Calculated properties

Formula & Symmetry & Theory & Result \\
\hline
BaAg2Zn & R-3m & DFT-r2SCAN & ΔH$_{f}$ -0.22 eV atom⁻¹ \\
CaZn3Al2 & Cmcm & DFT-r2SCAN & imaginary part of the interband dielectric function at 3 eV 15; imaginary part of the interband dielectric function at 5 eV 4.2 \\
Mn4Ni15Zn & P4/mmm & DFT-r2SCAN & magnetic moment per atom 1.17 μB per atom \\
TaMnCo$_{4}$ & No. 216 & DFT-r2SCAN & magnetisation μ$_{0M}$ 1.47 T; P(E$_{F}$) -38 % \\
CrCo2Zn & P4/mmm & DFT-r2SCAN & mean Bader basin volume V$_{Bader}$ of Cr 10.2 Å^3; mean Bader basin volume V$_{Bader}$ of Co 12.5 Å^3; mean Bader basin volume V$_{Bader}$ of Zn 11.8 Å^3 \\
C$_{20}$H$_{32}$MnN$_{6}$O$_{12}$ & No. 2 & r2SCAN+rVV10 & average N Bader charge -1.33 e; average H Bader charge 0.19 e; average Mn Bader charge 1.58 e; average C Bader charge 0.77 e; average O Bader charge -1.26 e \\
Cs3PaPu2S6 & C2/m & r2SCAN+rVV10 & ΔH$_{f}$ -1.90 eV atom⁻¹ \\
Zr$_{3}$Fe$_{8}$Sn & No. 160 & DFT-r2SCAN & density of states at the Fermi level with spin-orbit coupling 0.39 per eV per atom \\
LaMg2SnSi & I4mm & DFT-r2SCAN & maximum ρλ over the transport axes 25.2 ×10⁻¹⁶ Ω m² \\
Cs$_{3}$K$_{2}$AuBi$_{2}$ & No. 166 & r2SCAN with spin–orbit coupling & VB spin splitting 0.00 meV; linear-in-k valence-band spin-splitting parameter 0.00 eV Å; magnitude of the conduction-band spin splitting 0.00 meV; SOC-induced spin-splitting parameter α (conduction band) 0.00 eV Å \\
Ba2AuS & Pmmn & r2SCAN+rVV10 & wavelength of the reflectance dip 600 nm; reflectance at the local minimum of the reflection spectrum 8 % \\
GdIr$_{2}$B$_{2}$ & No. 70 & DFT-r2SCAN & Gd 5d PDOS at E$_{F}$ (states/eV/Gd atom) 0.88; Gd 4f PDOS at E$_{F}$ (states/eV/Gd atom) 0.046; Ir 5d PDOS at E$_{F}$ (states/eV/Ir atom) 0.31; B 2p PDOS at E$_{F}$ (states/eV/B atom) 0.21 \\